Simulation summary

CsSrCO3F [No. 187], ε_biax = -3% in the (11-20) plane | TASK (remark: doubtful) | harmonic mean of the directional hole effective masses: 2.445 m0
Ca3BiClBr2 [P4/mmm] | optB88-vdW | harmonic mean of the directional hole effective masses: 0.301 m0
Y3TaSe7 [Cmcm] | r2SCAN meta-GGA (remark: doubtful) | harmonic mean of the directional hole effective masses: 0.706 m0
CsRbLi2GeO4 [No. 2] | mBJ (remark: doubtful) | harmonic mean of the directional hole effective masses: 5.657 m0
YVIr2Sb2 [Pmn21] | mBEEF | harmonic mean of the directional hole effective masses: 0.758 m0
NaCuI6 [No. 2] | r2SCAN+SOC | harmonic mean of the directional hole effective masses: 1.596 m0
In2NbVO8 [P2], on the lattice of In2TaNbO8 | LAK (remark: doubtful) | harmonic mean of the directional hole effective masses: 1.481 m0
Sb2TeO6 [No. 68] | r2SCAN meta-GGA (remark: doubtful) | harmonic mean of the directional hole effective masses: 1.403 m0
Li2TlCl5 [No. 107] | r2SCAN meta-GGA (remark: doubtful) | harmonic mean of the directional hole effective masses: 1.292 m0
CaCdNb4O12 [No. 12] | DFT (PBEsol) (remark: doubtful) | harmonic mean of the directional hole effective masses: 1.326 m0
Ba2Zn2PSbO [No. 8] | DFT (PBEsol) | harmonic mean of the directional hole effective masses: 0.232 m0
Lu2AlNbO7 [No. 8], ε_biax = +0.8% in the (001) plane | r2SCAN meta-GGA (remark: doubtful) | harmonic mean of the directional hole effective masses: 3.488 m0
YNiSb [F-43m], +1.6% biaxial strain in the (001) plane | r2SCAN meta-GGA (remark: doubtful: the gap is so narrow that the bands may be inverted) | harmonic mean of the directional hole effective masses: 0.213 m0
MgCdZnSe3 [No. 186], at p = 1.5 GPa | DFT (PBEsol) | harmonic mean of the directional hole effective masses: 0.325 m0 | median of the energy distribution of optical transitions: 5.274 eV
LuAuO2 [No. 166] | vdW-DF-C09 | harmonic mean of the directional hole effective masses: 0.485 m0 | G_VRH: 25.28 GPa | Young's modulus (Voigt–Reuss–Hill average): 71.32 GPa | c11: 185.7 GPa | c12: 70.17 GPa
MgPbZnSe3 [No. 156] | TM (remark: doubtful: the cell isn't fully relaxed) | harmonic mean of the directional hole effective masses: 0.291 m0